First-principles data

the surface reaction CHCHO_ads → CHCO_ads + H_ads on single-crystal Rh(211) was studied in rev-vdW-DF2, where its C-H distance in the transition state (breaking bond) equals 1.37 Å, its magnitude of the transition state's imaginary frequency (rigid slab) equals 730 cm-1, its net Bader charge on the adsorbate in the transition state equals -0.55 e and its zero-point correction to the forward barrier equals -0.20 eV. the reaction H2* → 2 H* on Ru(0001) precovered with 1.3 dmpd per nm² (1.59 nm² cell, dmpd: 2,4-dimethylpentadienyl) was studied in optB88-vdW//rev-vdW-DF2 (remark: the same calculation in rev-vdW-DF2 missed its lab check on clean surfaces' barriers; the clean surface's cell may differ in width), where its energy of the transition state less that on the clean surface, both relative to the gas equals 0.09 eV. Within rev-vdW-DF2, an ordered monolayer of the phosphonic acid C12H27O3P (R-PO(OH)2 → RPO3H* + H*, R = dodecyl, H* on a surface anion) on bare α-Al2O3(0001) (5.11 molecules per nm², 1 per cell) (remark: not checked against measurements; protons moved, so the layer isn't quite the equation's product; includes a rearrangement of the surface) is found to have a reaction energy per molecule (from the uncoated surface and the gas, negative if favourable) of -4.26 eV and a reaction energy per area (from the uncoated surface and the gas, negative if favourable) of -21.8 eV/nm². Within transition-state theory with Eckart tunneling on PW6B95-D3(BJ)//ωB97X-D3(BJ), the gas-phase ligand exchange AlF3 + SiCl4 → AlClF2 + SiCl3F (remark: not checked against measurements) is found to have a log10 of the rate constant in cm³ molecule⁻¹ s⁻¹ (100 °C, high-pressure limit) of -14.7, a log10 of the rate constant in cm³ molecule⁻¹ s⁻¹ (200 °C, high-pressure limit) of -14.6, a log10 of the rate constant in cm³ molecule⁻¹ s⁻¹ (300 °C, high-pressure limit) of -14.4 and a log10 of the rate constant in cm³ molecule⁻¹ s⁻¹ (400 °C, high-pressure limit) of -14.3. Within r2SCAN+rVV10//rev-vdW-DF2, NiAl(110) slab with Al/Ni termination carrying adsorbed Al(acac)Cl₂ (acac: acetylacetonate) (remark: the same calculation in rev-vdW-DF2 missed its lab check on binding energies) is found to have a harmonic free energy of adsorption at 10 Pa (200 °C) of 0.23 eV, a harmonic free energy of adsorption at 10 Pa (300 °C) of 0.51 eV and a harmonic free energy of adsorption at 10 Pa (400 °C) of 0.79 eV. Within r2SCAN-D4//ωB97X-D3(BJ), the gas-phase DEA reaction BiI₃ + e⁻ → BiI₂⁻ + I (remark: not checked against measurements) is found to have a thermochemical threshold energy at 0 K of -0.69 eV. Within scalar-relativistic r2SCAN, the V–Tl pair (neutral atoms, isolated) (spin-polarized (unrestricted), lowest state found) (remark: spin-contaminated, so the true ground state's may differ) is found to have a net number of unpaired spins (1.4 Å apart) of 4, a net number of unpaired spins (1.5 Å apart) of 4 and a net number of unpaired spins (1.6 Å apart) of 4. Interstitial C in wurtzite AlN (P63mc) (charge 0, Cs symmetry) was studied in PBEsol at r2SCAN's lattice (remark: the ground state's spin is unsure), where its bond length C-N (at the defect) equals 1.311 Å. Within hybrid DFT (HSE06), Ag on W's site in free-standing monolayer 2H-WS2 (remark: not checked against measurements) is found to have a formation energy when neutral (from fcc Ag and bcc W) of 7.11 eV. An O atom (bonded to 2 Ga and 1 Zn; 3.77 Å from the defect) at an O vacancy holding two H (charge +2; as one H on metal and a hydroxyl; the missing O was bonded to 3 Ga; nearest metals Ga at 1.8 Å, Ga at 1.9 Å, Ga at 2.2 Å, Ga at 3.4 Å and Ga at 3.7 Å) in a-GaZnO (Ga:Zn = 5:1) was studied in DFT (r2SCAN) (remark: such values missed their lab check; a learned potential made the glass), where its quadrupole coupling C_Q of ¹⁷O equals 5.73 MHz and its field-gradient asymmetry η equals 0.85. SiCl₄_ads → SiCl₃_ads + Cl_ads on silicon-terminated NbSi₂(10-12) was studied in r2SCAN+rVV10//rev-vdW-DF2 (remark: the same calculation in rev-vdW-DF2 missed its lab check), where its activation barrier from the adsorbed reactant equals 0.53 eV and its energy of the transition state relative to the gas-phase reactant equals 0.12 eV. F-doped amorphous In-Ga-O (one F_O, In:Ga = 1:1) (at the oxygen site bound to gallium at 1.84 and 1.85 Å and to indium at 2.18 Å before defect formation) was studied in HSE06 (relaxed in HSE06) (remark: a learned potential made the glass; not checked against measurements; one site in one model), where its transition level below conduction band (+1/-1) equals -0.87 eV. The reaction MoO2(acac)2 → MoO2(acac)* + acac* (MoO2(acac)2 = bis(acetylacetonato)dioxomolybdenum) on bare W(110) (1.48 nm² cell) was studied in RPBE//r2SCAN+rVV10 (remark: r2SCAN+rVV10 missed its lab check on barriers; a higher saddle may lie on the way; other bonds change too), where its transition-state energy (relative to the separated reactants) equals -1.71 eV. Within DFT (r2SCAN), intact Zn–O bond near the amorphous Al₂O₃/amorphous InGa₃Zn₂O₈ interface (0.5 Å into the amorphous InGa3Zn2O8 from interface 2, total charge 0, reaction: Zn-O + H2 → Zn-H + H-O) (remark: one path at one site in one model; the H2 is bound to the site; not checked against measurements) is found to have a reverse barrier of 0.16 eV. Cr substituting for Ga in monoclinic gallium(III) oxide (charge +1, spin 1, on the Ga site with 6 O at a mean 2.00 Å, about Cs symmetry, nucleus: O with 2 Ga at 1.86 to 2.01 Å and 1 Cr at 1.88 Å, 1.88 Å from the atom with the most spin, mean of 2 alike) was studied in DD-PBE0 on HSE06 geometries, where its isotropic ¹⁷O hyperfine coupling a equals 2.16 MHz, its axial ¹⁷O hyperfine coupling b (A∥ = a + 2b) equals 2.36 MHz, its quadrupole coupling eQVzz/h of ¹⁷O equals 4.16 MHz and its net spin on the atom (in its Voronoi cell) equals 0.006 electrons. Within transition-state theory on ωB97M-V//r2SCAN+rVV10, PH3 adsorbed on Ge(100)-(2×1):H with one H per dimer atom (cell footprint 1.28 nm², gas pressure set to 10 Pa) (remark: not checked against measurements) is found to have a log10 of the equilibrium fractional coverage by the intact molecule, ignoring reactions (250 °C) of -7.8. Within CCSD(T)//ωB97X-D3(BJ), the gas-phase dissociative electron attachment e⁻ + Te(OH)(OiPr) → Te(OH) + OiPr⁻ (remark: not checked against measurements) is found to have a thermochemical threshold energy at 0 K of 0.73 eV. Within B2GP-PLYP-D3(BJ)//ωB97X-D3(BJ), the gas-phase DEA reaction GeOI₂ + e⁻ → GeOI⁻ + I (remark: not checked against measurements) is found to have a thermochemical threshold energy at 0 K of -1.41 eV. the transition state for HCl + Si(OH)(OSiH₃)₃ → H₂O + SiCl(OSiH₃)₃ in the gas phase (singlet path; second reactant: a molecular model of a lone silanol; surface modeled: silica) was studied in ωB97X-D3(BJ), where its H-Cl distance (breaking bond) equals 2.03 Å, its H-Cl Mayer bond order (breaking bond) equals 0.17, its Si-O distance (breaking bond) equals 1.82 Å, its Si-O Mayer bond order (breaking bond) equals 0.77, its H-O distance (forming bond) equals 1.00 Å and its H-O Mayer bond order (forming bond) equals 0.82. Within rev-vdW-DF2 on r2SCAN+rVV10 geometries, one Kr atom in SiN:H (amorphous, H content 20 at.%, model Si₄₄N₆₂H₂₆) (min.-energy site, 1 cell, d(center–nearest atom) = 0.73 Å in pristine glass, min. contact d(Kr···H) = 2.29 Å) (remark: not checked against measurements; the glass is a bond-switching model) is found to have a solution energy (from the free gas, negative if bound) of 0.54 eV. the reaction Ti(CH3CH(CH3)O)4(NH3)* → Ti(CH3CH(CH3)O)4* + NH3* on N/Ti-terminated TiN(100) was studied in rev-vdW-DF2 (remark: this method missed its lab check; no saddle was found on the path), where its energy of the proposed path's top above the adsorbed reactant equals 0.37 eV. An O atom (bonded to 2 In, 1 Ga and 1 Zn; 2.96 Å from the defect) at an O vacancy holding one H (charge -1; as H on metal; the missing O was bonded to 1 In, 1 Ga and 1 Zn; nearest metals Ga at 1.8 Å, Zn at 2.1 Å, In at 2.6 Å, Zn at 2.7 Å and Zn at 3.3 Å) in amorphous InGaZnO4 was studied in HSE06 on r2SCAN geometries (remark: such values missed their lab check; a learned potential made the glass; it may ionize in a larger cell; metals trap two of the electrons, and in HSE06 such forms are almost never as stable as charge +1; includes a lasting rearrangement of the glass), where its quadrupole coupling C_Q of ¹⁷O equals 3.34 MHz. Within HSE06 on r2SCAN geometries, an O atom (bonded to 1 In and 2 Ga at 1.84 to 2.13 Å) in a-InGaO (In:Ga = 2:1) (quenched sample no. 2, free of defects) (remark: such values missed their lab check; a learned potential made the glass) is found to have a quadrupole coupling C_Q of ¹⁷O of 5.74 MHz. The reaction O-SiMe2(NMe2)* + iPrOH → O-SiMe2(OiPr)* + HNMe2 (co-reactant's ligand exchange; following O-H* + SiMe2(NMe2)2 → O-SiMe2(NMe2)* + HNMe2; the grafted Si is bonded to one O of the surface) on hydroxylated α-cristobalite SiO₂(101) with 4.9 single silanols per nm² (1.63 nm² supercell) was studied in ωB97M-V//r2SCAN+rVV10 with a CCSD(T) cluster correction (remark: not checked against measurements), where its adsorption energy before reaction (negative if bound) equals -0.91 eV, its reaction energy (from the separated reactants to the separated products) equals -0.45 eV, its reaction energy (from the separated reactants to the adsorbed products, before desorption) equals -0.86 eV and its desorption energy of the gaseous product equals 0.41 eV.